SnBr2⁻ + H dissociation channel of electron attachment to an isolated SnHBr2 molecule by r2SCAN-D4//ωB97X-D3(BJ) (remark: not checked against measurements) -> reaction threshold energy from thermochemistry at 0 K -0.59 eV
gas-phase dissociative ionization e⁻ + CH3C≡CH → CH3CC + H⁺ + 2 e⁻, parent molecule: propyne by PBE0-D3(BJ)//ωB97X-D3(BJ) -> reaction threshold energy from thermochemistry at 0 K 19.27 eV
e + AlH(NH3) → H + Al(NH3)+ + 2e (dissociative ionization, gas phase) by B2GP-PLYP-D3(BJ)//ωB97X-D3(BJ) (remark: not checked against measurements) -> reaction threshold energy from thermochemistry at 0 K 7.86 eV
the gas-phase dissociative ionization e⁻ + SeH(OiPr) → Se(OiPr)⁺ + H + 2 e⁻ by PBE0-D3(BJ)//ωB97X-D3(BJ) (remark: not checked against measurements) -> reaction threshold energy from thermochemistry at 0 K 11.17 eV